First-principles data

Zn5S3SeTe (R3m) | HSE | calculated energy band gap: 1.2 eV
Mg3ZnSe4 (I-42m) | r²SCAN+rVV10+SOC | hole effective mass (harmonic mean over directions): 0.471 m0
MgAl2Se4 (R-3m) | r²SCAN+D3(BJ) | relative energy E_rel (reference: P-42m structure): 4.59 meV per atom
CsKCdO2 (C2/m) | HSE | calculated direct band gap: 2.124 eV | hole effective mass (harmonic mean over directions): 2.167 m0
CdSn (Pm-3m) | r²SCAN+SOC (remark: doubtful) | mean Fermi speed: 12.38 10⁵ m/s
CoNi3Al2 (P2/m) | AM05 (remark: doubtful: it includes the strain energy of another functional's geometry) | ΔEf: -0.4 eV/atom
VPbO2 (R-3m), uniaxial strain ε = +2% along [1-100] | HSE | cell volume per atom: 14 Å³/atom
Y2N (I41/amd) | r²SCAN | cell volume per atom: 21 Å³/atom
SrAl2O4 (C2), -1.5% biaxial strain in the (010) plane | r²SCAN | minimum optical phonon frequency ω_min at the Γ point (imaginary modes negative): 64.70 cm-1 | direction-averaged optical dielectric constant: 2.766 | long-wavelength index of refraction (isotropic average): 1.663 [experimental value: unstrained SrAl2O4 (P21): refractive index 1.663 (at 589 nm, greatest principal value)]
RbVBr6 (C2/m) | LDA | ΔEf: -1.3 eV/atom
Pt3TeS2Se3 (Cm), uniaxial strain ε = -3% along [010] | HSE12s | calculated energy band gap: 0.3 eV
Zn4TeS3 (P63mc) | PET-OMat-S (machine-learned potential) | Debye temperature derived from elastic moduli: 293.4 K